Computed values

[r2SCAN+rVV10] anatase TiO2(101) fluorinated to 5.2 terminal and 5.2 bridging F per nm², following replacement of 2.6 O per nm² with 2 F apiece, removal of one surface atom as TiF4(g), 1.16 nm^2 surface supercell (remark: not checked against measurements; a rebuilt layer, which a real surface needn't reach; an upper bound): removal energy (at the easiest site found, with any ligands taken from the surface) = 1.58 eV
[DD-r2SCAN] gallium phosphide, platinum-for-gallium substitution, spin magnetic moments of 2 and 3 μB in charge states +1 and 0, respectively (remark: the spin is unsure): mass-weighted displacement ΔQ between the charge states (+1/0) = 1.52 amu^½ Å, largest displacement of an atom between the charge states (+1/0) = 0.08 Å
[r2SCAN molecular dynamics] initially clean Si(100)-p(2×2) (asymmetric dimers) with 8.5 Br/nm² added, recoil ejection of SiBr3 from the surface, outward momentum normal to the surface imparted to the entire SiBr3 moiety, attached via 1 Si–Si bond with its Si lying 1.48 Å beneath the topmost atom, 1.18 nm² simulation cell, 0 K (remark: this method missed its lab check on differences between elements' cohesive energies; may be off, as the trajectory didn't conserve energy well; the threshold for a recoil of one of its atoms alone could be quite different): threshold recoil energy = 2.58 eV, ratio of the threshold recoil energy to the frozen-atom removal energy = 1.10
[PBEsol at r2SCAN's lattice] cubic diamond (carbon), complex of a substitutional germanium atom and a substitutional oxygen atom, charge state -2, Cs symmetry: bond length O-C (at the defect) = 1.268 Å
[r2SCAN + Kubo-Greenwood on PBEsol geometries] titanium nitride (space group #225), random substitution of titanium by molybdenum, c = 2.9/100 per lattice site, or 6% relative to Ti sites only, static ions, directional average: residual resistivity = 20.2 μΩ cm, residual resistivity per defect concentration = 7.0 μΩ cm per % of sites
[hybrid DFT (HSE06)] a Si dangling bond (backed by three C) with N in place of the Si near the interface of nitrided SiO2 on the polar faces of 4H-SiC, 0.7 Å into the 4H-SiC from interface 1, the Si face, (0001), of 4H-SiC against nitrided SiO2 (remark: one site in one model): net spin moment (charge state +1) = 1 μB, length of the N atom's shortest bond, to C (charge state +1) = 1.525 Å, intrinsic atomic orbital (IAO) charge of the N atom (charge state +1) = 0.00 e, largest Hirshfeld spin of one atom, on N (charge state +1) = 0.45 μB
[PBEsol ΔSCF on r2SCAN+rVV10 geometries] clean Ge(100)-p(2×2) with buckled dimers, Zr atom (bonded to 4 Cl, and to Ge of the surface) of intact adsorbed ZrCl4, surface concentration Γ = 0.78 nm⁻² (remark: not checked against measurements; less sure, as electrons probably drifted into a level that the hole pulls down; less sure for a transition metal in a compound): core-level Zr 3d5/2 binding-energy shift (relative to Zr bonded to 4 Cl in gaseous ZrCl4) = -3.11 eV
[DFT (r2SCAN)] ferroelectric orthorhombic hafnium oxide, complex of a carbon-for-oxygen substitution and a carbon-for-oxygen substitution, charge 0, at a 4-fold site of O, C1 symmetry, atom: one of the defect's two C, with 1 C and 4 Hf as neighbours: on-site force constant (stiffest axis, with all other atoms held) = 46.3 eV/Å², on-site force constant (middle axis, with all other atoms held) = 24.3 eV/Å², on-site force constant (softest axis, with all other atoms held) = 8.16 eV/Å²
[DFT (LDA)] NbOI2-type HfOBr2 monolayer, paraelectric reference structure, own optimized lattice constants (remark: not checked against measurements; it has no polar well): energy relative to the polar form = 0.0 meV per 8-atom cell
[harmonic transition-state theory on r2SCAN+rVV10//rev-vdW-DF2] HCOOH* → COOH* + H* on Cp-precovered Rh(111) (1.9 Cp/nm²), cell cross-section 1.57 nm^2 (remark: the same calculation in rev-vdW-DF2 missed its lab check on clean surfaces' barriers; an adsorbed state may be short-lived; the slab's lower magnetic state isn't used): log10 of the forward rate constant in s⁻¹ (200 °C) = 9.4, log10 of the forward rate constant in s⁻¹ (300 °C) = 10.0, log10 of the forward rate constant in s⁻¹ (400 °C) = 10.4
[DFT (r2SCAN)] amorphous In-Zn mixed oxide with a molar In-to-Zn ratio of 2:1, O atom (bonded to 3 In; 2.93 Å from the defect) at two interstitial H from a split H2 (charge 0; as one H on metal and a hydroxyl; the metals nearest to either H are Zn at 1.6 Å, Zn at 1.7 Å, In at 2.6 Å, Zn at 2.6 Å and In at 2.6 Å) (remark: not checked against measurements; a learned potential made the glass; with the core hole its sign may differ): initial-state O 1s binding-energy shift (relative to its element's mean in the defect-free film) = -0.26 eV, initial-state O 1s binding-energy shift (relative to the same atom without the defect) = 0.14 eV
[RPBE//rev-vdW-DF2] reaction Si2H6(a) + F(a) → SiH3SiH2(a) + HF(a) on Si-terminated (111) C54-TiSi2 precovered to 15.4 F per nm², cell cross-section 1.36 nm^2 (remark: the surface itself rearranges; the layer rearranges into a lower form than its reference; it may split as it lands; an adsorbed state may be short-lived; the layer has a lower arrangement that the search missed; may include a further rebuilding of the surface): activation barrier from the separately adsorbed reactants = 2.84 eV
[PBEsol ΔSCF on r2SCAN+rVV10 geometries] W(110) (clean surface), C atom (bonded to 3 H and C) of intact adsorbed Si(nPr)Cl3, surface concentration Γ = 0.88 nm⁻² (remark: its lab check passed, but had no case like this; at best metastable, as a reacted form is lower): core-level C 1s binding energy (from the Fermi level, calibrated to one measured line) = 284.67 eV
[DFT (r2SCAN)] gallium antimonide, complex of an antimony vacancy defect and hydrogen at an interstitial site, charge +2, C3v symmetry, atom: the defect's H, with 1 Ga as neighbours: on-site force constant (stiffest axis, with all other atoms held) = 11.1 eV/Å², on-site force constant (middle axis, with all other atoms held) = 0.90 eV/Å², on-site force constant (softest axis, with all other atoms held) = 0.87 eV/Å², harmonic zero-point energy with H less that with D = 49 meV
[HISS] interstitial H at the interface between SiO2 and Si0.75Ge0.25(110) strained to the Si lattice, 0.2 Å into the Si0.75Ge0.25 from interface 1, 1 Si neighbours at charge +1, 1 Si at charge -1 (remark: one site in one model; shallow levels aren't counted; its rebonding leaves an atom further out short of a bond; its depth differs with its charge): stable charge with the Fermi level at the VBM of Si0.75Ge0.25 = 1 e, stable charge with the Fermi level at the CBM of Si0.75Ge0.25 = -1 e
[RPBE//rev-vdW-DF2] the reaction AlClF* → AlF* + Cl* on Al/Ru-terminated RuAl(110) (remark: this method puts whole depositions too far uphill): reaction energy (each species adsorbed separately) = -0.02 eV